Within r²SCAN+rVV10//rev-vdW-DF2, the MoOI/Mo(321) adsorption system (remark: the same calculation in rev-vdW-DF2 missed its lab check on binding energies) is found to have a harmonic free energy of adsorption at 10 Pa and 200 °C of -6.20 eV, a harmonic free energy of adsorption at 10 Pa and 300 °C of -5.91 eV and a harmonic free energy of adsorption at 10 Pa and 400 °C of -5.62 eV.